Q: What does transition-state theory with Eckart tunneling on PBE0-D3(BJ)//ωB97X-D3(BJ) give for the gas-phase formation of MoHF5 and SiHCl2F from MoF6 and SiH2Cl2 via ligand exchange (remark: not checked against measurements)?
A: The log10 of the high-pressure-limit rate constant (cm³ molecule⁻¹ s⁻¹) at 100 °C is -26.5, the log10 of the high-pressure-limit rate constant (cm³ molecule⁻¹ s⁻¹) at 200 °C is -24.0, the log10 of the high-pressure-limit rate constant (cm³ molecule⁻¹ s⁻¹) at 300 °C is -22.4 and the log10 of the high-pressure-limit rate constant (cm³ molecule⁻¹ s⁻¹) at 400 °C is -21.2.